Calculations on near-interface V_O in a HfO₂/SiO₂/Si(001) heterostructure (bottom Si(001)/a-SiO₂ interface #4, 0.9 Å into the a-SiO₂, site bonded to 2 Si) with HISS (remark: one site in one model; a metastable level in HSE06; not converged with the cell's size; the same calculation in HSE06 missed its lab check) yield a (+2/+1) charge transition level above the Si VBM of 0.37 eV.